Computed values

Crystal, Case, Functional, Remark, ¹¹⁵In C_Q [MHz]
a-InGaZnO4 at a low density of 5.24 g/cm³, "In atom (bonded to 5 O; to 6 O without the defect; 3.52 Å from the defect) at an O vacancy (charge 0; the missing O was bonded to 1 Ga and 2 Zn; nearest metals Ga at 1.4 Å, Zn at 1.6 Å, Zn at 2.4 Å, Zn at 3.2 Å and In at 3.5 Å)", LAK on r2SCAN geometries, "such values missed their lab check, which had only other elements; a learned potential made the glass", -205
amorphous InGaO_x (In/Ga = 3/1), "In atom (bonded to 5 O at 2.04 to 2.20 Å), defect-free, quenched sample 4", LAK on r2SCAN geometries, "such values missed their lab check, which had only other elements; a learned potential made the glass", -146